HSE06 on r2SCAN geometries run on a-In-Zn-O (cation ratio In:Zn = 5:1), O atom (bonded to 2 In and 1 Zn; 3.21 Å from the defect) at an O vacancy holding one H (charge +1; as H on metal; the missing O was bonded to 4 In; nearest metals In at 2.0 Å, In at 2.3 Å, In at 2.5 Å, In at 2.9 Å and Zn at 3.4 Å) (remark: such values missed their lab check; a learned potential made the glass) finished: C_Q (e²qQ/h) of ¹⁷O = 2.67 MHz
DFT (r2SCAN) run on a-Ga-Zn-O (cation ratio Ga:Zn = 2:1), O atom (bonded to 1 Ga and 2 Zn at 1.81 to 1.94 Å), undefected host, quenched structure no. 6 (remark: such values missed their lab check; a learned potential made the glass) finished: C_Q (e²qQ/h) of ¹⁷O = 4.13 MHz, asymmetry parameter of the nuclear quadrupole interaction = 0.49
DFT (r2SCAN) run on amorphous In-Ga-Zn oxide (In:Ga:Zn = 1:4:1), O atom (bonded to 1 In, 2 Ga and 1 Zn; 2.58 Å from the defect) at an O vacancy holding one H (charge +1; as H on metal; the missing O was bonded to 1 In, 2 Ga and 1 Zn; nearest metals Ga at 1.8 Å, Zn at 2.1 Å, Ga at 2.3 Å, In at 2.4 Å and Ga at 3.5 Å) (remark: such values missed their lab check; a learned potential made the glass) finished: C_Q (e²qQ/h) of ¹⁷O = -2.74 MHz, asymmetry parameter of the nuclear quadrupole interaction = 0.61
HSE06 on r2SCAN geometries run on a-InGaZnO (In:Ga:Zn = 1:3:6), O atom (of a hydroxyl; neighbours Zn at 2.01 Å (which has 4 O), In at 2.24 Å (4 O); H at 0.980 Å; 0.98 Å from the defect) at interstitial H (charge -1; as a hydroxyl; nearest metals Zn at 2.5 Å, Zn at 2.6 Å, In at 2.7 Å, In at 2.8 Å and In at 3.1 Å) (remark: such values missed their lab check; a learned potential made the glass; metals trap two of the electrons, and in HSE06 such forms are almost never as stable as charge +1) finished: C_Q (e²qQ/h) of ¹⁷O = -5.02 MHz, asymmetry parameter of the nuclear quadrupole interaction = 0.83
DFT (r2SCAN) run on amorphous In-Ga-Zn oxide (In:Ga:Zn = 4:1:1), O atom (bonded to 2 In, 1 Ga and 1 Zn; 2.77 Å from the defect) at an O vacancy with one H 4.2 Å away (charge -1; as H on metal; the missing O was bonded to 1 In and 2 Ga; the metals nearest to the vacant site are Zn at 1.7 Å, In at 1.8 Å, In at 2.3 Å, In at 2.4 Å and Ga at 3.5 Å) (remark: such values missed their lab check; a learned potential made the glass; metals trap two of the electrons, and in HSE06 such forms are almost never as stable as charge +1) finished: C_Q (e²qQ/h) of ¹⁷O = 3.20 MHz, asymmetry parameter of the nuclear quadrupole interaction = 0.63
DFT (r2SCAN) run on amorphous In-Ga-Zn oxide (In:Ga:Zn = 1:2:1), O atom (bonded to 1 In and 3 Ga; 2.67 Å from the defect) at an O vacancy (charge 0; the missing O was bonded to 1 In and 3 Ga; nearest metals Ga at 1.4 Å, In at 2.0 Å, Ga at 2.3 Å, Ga at 2.6 Å and Ga at 3.5 Å) (remark: such values missed their lab check; a learned potential made the glass; the sign means little, as η is near 1) finished: C_Q (e²qQ/h) of ¹⁷O = -3.18 MHz, asymmetry parameter of the nuclear quadrupole interaction = 0.97
DFT (r2SCAN) run on a-InGaZnO (In:Ga:Zn = 5:1:3), O atom (bonded to 2 In and 2 Zn at 1.97 to 2.06 Å), undefected host, quenched structure no. 6 (remark: such values missed their lab check; a learned potential made the glass) finished: C_Q (e²qQ/h) of ¹⁷O = -1.93 MHz, asymmetry parameter of the nuclear quadrupole interaction = 0.36
HSE06 on r2SCAN geometries run on amorphous In-Ga-Zn oxide (In:Ga:Zn = 3:1:2), O atom (bonded to 1 In, 1 Ga and 1 Zn; 2.84 Å from the defect) at an O vacancy holding two H (charge +2; as one H on metal and a hydroxyl; the missing O was bonded to 4 In; nearest metals In at 2.1 Å, In at 2.3 Å, In at 2.3 Å, In at 2.6 Å and Ga at 3.5 Å) (remark: such values missed their lab check; a learned potential made the glass) finished: C_Q (e²qQ/h) of ¹⁷O = 4.69 MHz
HSE06 on r2SCAN geometries run on a-In-Ga-O (cation ratio In:Ga = 2:1), O atom (bonded to 2 In and 2 Ga; 2.51 Å from the defect) at interstitial H (charge -1; as H on metal; nearest metals In at 1.9 Å, In at 2.0 Å, In at 2.3 Å, Ga at 3.2 Å and In at 3.3 Å) (remark: such values missed their lab check; a learned potential made the glass; usually not the lowest form at this charge) finished: C_Q (e²qQ/h) of ¹⁷O = -1.82 MHz
HSE06 on r2SCAN geometries run on amorphous In-Ga-Zn oxide (In:Ga:Zn = 2:1:2), O atom (bonded to 3 In and 1 Zn at 2.09 to 2.34 Å), defect-free, quenched sample 5 (remark: such values missed their lab check; a learned potential made the glass) finished: C_Q (e²qQ/h) of ¹⁷O = 2.67 MHz
HSE06 on r2SCAN geometries run on a-InGaZnO (In:Ga:Zn = 2:1:3), O atom (bonded to 3 In and 1 Zn; 3.22 Å from the defect) at an O vacancy holding one H (charge -1; as H on metal; the missing O was bonded to 2 In, 1 Ga and 1 Zn; nearest metals In at 2.0 Å, In at 2.2 Å, Zn at 2.5 Å, Ga at 3.0 Å and Zn at 3.1 Å) (remark: such values missed their lab check; a learned potential made the glass; metals trap two of the electrons, and in HSE06 such forms are almost never as stable as charge +1) finished: C_Q (e²qQ/h) of ¹⁷O = 2.64 MHz
LAK on r2SCAN geometries run on a-In-Zn-O (cation ratio In:Zn = 2:1), O atom (bonded to 4 Zn; 2.95 Å from the defect) at interstitial H (charge -1; as H on metal; nearest metals Zn at 1.6 Å, Zn at 1.8 Å, Zn at 2.9 Å, In at 2.9 Å and In at 3.1 Å) (remark: such values missed their lab check; a learned potential made the glass; usually not the lowest form at this charge) finished: C_Q (e²qQ/h) of ¹⁷O = 2.04 MHz
LAK on r2SCAN geometries run on a-InGaZnO (In:Ga:Zn = 1:1:2), O atom (bonded to 1 In, 1 Ga and 2 Zn; 3.69 Å from the defect) at interstitial H (charge +1; as a hydroxyl; nearest metals In at 2.7 Å, In at 2.8 Å, Zn at 2.9 Å, Zn at 2.9 Å and Ga at 3.1 Å) (remark: such values missed their lab check; a learned potential made the glass) finished: C_Q (e²qQ/h) of ¹⁷O = 1.83 MHz
LAK on r2SCAN geometries run on a-In-Ga-O (cation ratio In:Ga = 3:1), O atom (bonded to 2 In and 1 Ga; 2.87 Å from the defect) at interstitial H (charge -1; as H on metal; nearest metals Ga at 1.6 Å, In at 2.4 Å, In at 3.1 Å, In at 3.3 Å and Ga at 3.6 Å) (remark: such values missed their lab check; a learned potential made the glass; usually not the lowest form at this charge; includes a lasting rearrangement of the glass) finished: C_Q (e²qQ/h) of ¹⁷O = 3.20 MHz
DFT (r2SCAN) run on a-In-Ga-O (cation ratio In:Ga = 1:1), O atom (bonded to 1 In and 2 Ga; 3.57 Å from the defect) at interstitial H (charge -1; as a hydroxyl; nearest metals In at 2.4 Å, Ga at 2.4 Å, Ga at 2.5 Å, Ga at 2.8 Å and Ga at 3.1 Å) (remark: such values missed their lab check; a learned potential made the glass; it may ionize in a larger cell; metals trap two of the electrons, and in HSE06 such forms are almost never as stable as charge +1) finished: C_Q (e²qQ/h) of ¹⁷O = 5.14 MHz, asymmetry parameter of the nuclear quadrupole interaction = 0.74
DFT (r2SCAN) run on a-Ga-Zn-O (cation ratio Ga:Zn = 1:2), O atom (bonded to 1 Ga and 2 Zn; 3.49 Å from the defect) at an O vacancy holding two H (charge 0; as two H on metals; the missing O was bonded to 1 Ga and 3 Zn; nearest metals Ga at 1.8 Å, Zn at 2.1 Å, Zn at 2.2 Å, Zn at 3.1 Å and Zn at 3.2 Å) (remark: such values missed their lab check; a learned potential made the glass; includes a lasting rearrangement of the glass) finished: C_Q (e²qQ/h) of ¹⁷O = 4.03 MHz, asymmetry parameter of the nuclear quadrupole interaction = 0.22
DFT (r2SCAN) run on amorphous In-Ga oxide (In:Ga = 1:2), O atom (bonded to 1 In and 2 Ga at 1.82 to 2.07 Å), defect-free, quenched sample 8 (remark: such values missed their lab check; a learned potential made the glass) finished: C_Q (e²qQ/h) of ¹⁷O = 5.56 MHz, asymmetry parameter of the nuclear quadrupole interaction = 0.23
LAK on r2SCAN geometries run on a-In-Zn-O (cation ratio In:Zn = 1:3), O atom (bonded to 4 Zn; 3.81 Å from the defect) at interstitial H (charge +1; as a hydroxyl; nearest metals Zn at 2.4 Å, Zn at 2.4 Å, Zn at 2.6 Å, Zn at 2.6 Å and In at 2.6 Å) (remark: such values missed their lab check; a learned potential made the glass) finished: C_Q (e²qQ/h) of ¹⁷O = -1.97 MHz
LAK on r2SCAN geometries run on a-InGaZnO (In:Ga:Zn = 2:1:1), O atom (bonded to 4 In; 3.83 Å from the defect) at interstitial H (charge -1; as a hydroxyl; nearest metals Zn at 2.6 Å, Ga at 2.7 Å, In at 2.7 Å, In at 2.7 Å and Zn at 3.1 Å) (remark: such values missed their lab check; a learned potential made the glass; it may ionize in a larger cell; metals trap two of the electrons, and in HSE06 such forms are almost never as stable as charge +1) finished: C_Q (e²qQ/h) of ¹⁷O = -2.04 MHz
DFT (r2SCAN) run on a-Ga-Zn-O (cation ratio Ga:Zn = 5:1), O atom (bonded to 2 Ga and 1 Zn; 3.50 Å from the defect) at an O vacancy holding two H (charge +2; as one H on metal and a hydroxyl; the missing O was bonded to 3 Ga; nearest metals Ga at 1.6 Å, Ga at 2.6 Å, Ga at 3.0 Å, Ga at 3.3 Å and Ga at 3.3 Å) (remark: such values missed their lab check; a learned potential made the glass) finished: C_Q (e²qQ/h) of ¹⁷O = 4.05 MHz, asymmetry parameter of the nuclear quadrupole interaction = 0.81
DFT (r2SCAN) run on a-In-Zn-O (cation ratio In:Zn = 1:2), O atom (bonded to 1 In and 3 Zn; 3.84 Å from the defect) at interstitial H (charge -1; as a hydroxyl; nearest metals Zn at 2.4 Å, Zn at 2.4 Å, Zn at 2.4 Å, Zn at 2.4 Å and In at 2.5 Å) (remark: such values missed their lab check; a learned potential made the glass; it may ionize in a larger cell; metals trap two of the electrons, and in HSE06 such forms are almost never as stable as charge +1) finished: C_Q (e²qQ/h) of ¹⁷O = -2.29 MHz, asymmetry parameter of the nuclear quadrupole interaction = 0.23
LAK on r2SCAN geometries run on amorphous In-Ga-Zn oxide (In:Ga:Zn = 2:3:1), O atom (of a hydroxyl; neighbours Ga at 2.18 Å (which has 5 O), In at 2.21 Å (6 O), In at 2.45 Å (4 O); H at 0.971 Å; 0.97 Å from the defect) at interstitial H (charge -1; as a hydroxyl; nearest metals Ga at 2.5 Å, In at 2.7 Å, Ga at 2.9 Å, In at 2.9 Å and Ga at 3.1 Å) (remark: such values missed their lab check; a learned potential made the glass; metals trap two of the electrons, and in HSE06 such forms are almost never as stable as charge +1) finished: C_Q (e²qQ/h) of ¹⁷O = -6.69 MHz, asymmetry parameter of the nuclear quadrupole interaction = 0.10
DFT (r2SCAN) run on a-InGaZnO (In:Ga:Zn = 10:1:1), O atom (bonded to 3 In and 1 Ga; 3.68 Å from the defect) at an O vacancy (charge +2; the missing O was bonded to 2 In and 1 Zn; nearest metals Zn at 2.2 Å, In at 2.3 Å, In at 2.9 Å, Ga at 3.0 Å and In at 3.6 Å) (remark: such values missed their lab check; a learned potential made the glass) finished: C_Q (e²qQ/h) of ¹⁷O = 2.91 MHz, asymmetry parameter of the nuclear quadrupole interaction = 0.61
HSE06 on r2SCAN geometries run on a-InGaZnO (In:Ga:Zn = 3:2:1), O atom (of a hydroxyl; neighbours In at 2.12 Å (which has 6 O), In at 2.26 Å (6 O); H at 0.976 Å; 0.98 Å from the defect) at interstitial H (charge +1; as a hydroxyl; nearest metals Ga at 2.5 Å, In at 2.6 Å, In at 2.7 Å, In at 2.8 Å and In at 2.8 Å) (remark: such values missed their lab check; a learned potential made the glass) finished: C_Q (e²qQ/h) of ¹⁷O = -5.74 MHz, asymmetry parameter of the nuclear quadrupole interaction = 0.37